Calculated properties

monoclinic Ga2O3, F incorporated on the O sublattice complexed with Mg incorporated on the Ga sublattice, charge +1, spin 1/2, on the O site with 3 Ga at a mean 1.91 Å and the Ga site with 6 O at a mean 2.00 Å, about C1 symmetry, nucleus: O with 3 Ga at 1.85 to 1.93 Å, 2.77 Å from the atom with the most spin | DFT-HSE06 | ¹⁷O HFC principal value Aii (lowest in magnitude): 1.09 MHz | ¹⁷O principal hyperfine coupling constant (middle by magnitude): 1.24 MHz | ¹⁷O A-tensor eigenvalue of largest magnitude: -15.4 MHz | core correction A1c to the ¹⁷O Fermi-contact hyperfine coupling: 4.32 MHz
orthorhombic HfO2 [Pca2_1, No. 29], Y incorporated on the Hf sublattice complexed with a vacant O site, charge +2, spin 1/2, on the O site with 3 Hf at a mean 2.10 Å, about C1 symmetry, nucleus: O with 3 Hf at 2.03 to 2.18 Å, 4.95 Å from the atom with the most spin | DFT-HSE06 (remark: the electron may be partly the host's own) | ¹⁷O HFC principal value Aii (lowest in magnitude): 0.23 MHz | ¹⁷O principal hyperfine coupling constant (middle by magnitude): 0.29 MHz | ¹⁷O A-tensor eigenvalue of largest magnitude: -9.90 MHz | core correction A1c to the ¹⁷O Fermi-contact hyperfine coupling: 2.77 MHz
rutile (TiO2), Co incorporated on the Ti sublattice, charge +1, spin 1, about C1 symmetry, nucleus: O with 3 Ti at 1.87 to 2.01 Å, 2.79 Å from the atom with the most spin | DFT-HSE06 (remark: this charge is never the stable one) | ¹⁷O HFC principal value Aii (lowest in magnitude): -0.22 MHz | ¹⁷O principal hyperfine coupling constant (middle by magnitude): -0.44 MHz | ¹⁷O A-tensor eigenvalue of largest magnitude: -5.34 MHz | core correction A1c to the ¹⁷O Fermi-contact hyperfine coupling: 1.31 MHz
theta-Al2O3 [C2/m], vacancy of Al next to interstitial H, charge 0, spin 1, on the Al site with 4 O at a mean 1.77 Å, about C1 symmetry, nucleus: O with 2 Al at 1.90 Å, with the most spin | DFT-HSE06 | ¹⁷O HFC principal value Aii (lowest in magnitude): 43.1 MHz | ¹⁷O principal hyperfine coupling constant (middle by magnitude): 43.8 MHz | ¹⁷O A-tensor eigenvalue of largest magnitude: -157 MHz | core correction A1c to the ¹⁷O Fermi-contact hyperfine coupling: 56.0 MHz